When MgLa$_2$SiO$_6$ [I4/m] is calculated with PBEsol+D3(BJ), the volume is 10.7 Å³ per atom.
We ran DFT (r2SCAN) on NbVMo$_2$ [P4/mmm] and found that its elastic constant C13 is 151.0 GPa, its elastic constant C33 is 383.6 GPa, its elastic constant C44 is 48.90 GPa, its Poisson's ratio (Hill average) is 0.359, its longitudinal speed of sound in a polycrystal is 6.019 km/s and its transverse speed of sound in a polycrystal is 2.826 km/s.
We ran DFT-PBEsol on HfZrMoPt [P4mm] and found that its calculated band gap is 0.00 eV.
When cubic antiperovskite Ba$_3$SnN is calculated with vdW-DF2, the density of states within about 0.2 eV of the Fermi level is 1.552 states/eV per atom, the shear modulus (Hill average) is 13.45 GPa, the Young's modulus (Hill average) is 35.36 GPa, the elastic constant C11 is 42.43 GPa, the elastic constant C12 is 26.31 GPa and the elastic constant C44 is 18.97 GPa.
We ran hybrid DFT (HSE06) on Fe$_2$Pd [Cmmm] and found that its formation energy is -0.24 eV per atom.
When SnZrI$_5$Cl [P1] is calculated with DFT-PBEsol, the longitudinal speed of sound in a polycrystal is 2.287 km/s, the transverse speed of sound in a polycrystal is 1.325 km/s and the elastic Debye temperature is 130.8 K.
When Pd$_3$FeAg$_2$ [P4/mmm] is calculated with HSEsol, the lowest optical phonon at the zone centre (negative if imaginary) is 76.45 cm⁻¹.
We ran r2SCAN+rVV10 on PbMnF$_6$ [R$\bar{3}$m] and found that its electron effective mass is 0.87 electron masses.
When Ba$_3$CaFe$_2$O$_9$ [P$\bar{3}$m1] is calculated with AM05 (remark: not the ground state), the calculated band gap is 0.17 eV.
When GaP$_2$ [Pa$\bar{3}$] is calculated with r2SCAN-L, the volume is 17.9 Å³ per atom.
We ran hybrid DFT (HSE06) on SiO2 [I4/m] and found that its formation energy is -2.71 eV per atom. Experiment gives SiO2 (phase not stated) a formation enthalpy of -911 kJ/mol (298 K, crystalline).
We ran N12 on LaPtGe$_3$ [I4mm] and found that its volume is 19.5 Å³ per atom.
When Ca$_2$Cu$_2$SiGe [P$\bar{6}$m2] is calculated with hybrid DFT (HSE06) (remark: doubtful: it relaxed to a cell whose proportions differ from the given one's by over 8%), the formation energy is -0.38 eV per atom.
We ran DFT (r2SCAN) on Ag$_2$HfCl$_2$Br$_4$ [C2/m] (remark: without LO-TO splitting) and found that its highest zone-center phonon is 289 cm⁻¹.
We ran DFT-PBEsol on NiAg$_7$ [Fm$\bar{3}$m] and found that its density of states within about 0.2 eV of the Fermi level is 0.298 states/eV per atom, its shear modulus (Hill average) is 42.33 GPa, its Young's modulus (Hill average) is 114.5 GPa, its elastic constant C11 is 160.0 GPa, its elastic constant C12 is 114.0 GPa and its elastic constant C44 is 63.64 GPa.
When AgScS$_2$ [P$\bar{4}$m2] is calculated with vdW-DF, the electron effective mass is 1.51 electron masses.
We ran DFT (r2SCAN) on KInCl$_3$ [R3] and found that its electron effective mass is 0.61 electron masses.
We ran r2SCAN+D3(BJ) on ZrSn2S3Se3 [P3m1] (-1% biaxial strain in the (0001) plane) (remark: without LO-TO splitting) and found that its highest zone-center phonon is 340 cm⁻¹.
When CaSnAs$_2$O$_8$ [C2/m] is calculated with DFT (r2SCAN), the volume is 13.6 Å³ per atom.
When LiZnNO$_4$ [I$\bar{4}$] is calculated with DFT-PBEsol, the calculated band gap is 4.32 eV.
We ran PBEsol+D3(BJ) on CaAlSnH [P3m1] and found that its volume is 18.9 Å³ per atom.
We ran DFT-PBEsol on NiRhF$_6$ [R$\bar{3}$] (biaxially strained by +2.4% in the (0001) plane) and found that its lowest optical phonon at the zone centre (negative if imaginary) is 130.5 cm⁻¹.
When cobalt phosphosulphide [Pmn2$_1$] (-1% [100] uniaxial strain) is calculated with DFT (LDA), the volume is 12.8 Å³ per atom.
When WC [Fm-3m] is calculated with DFT-PBEsol (remark: without LO-TO splitting), the highest zone-center phonon is 422 cm⁻¹.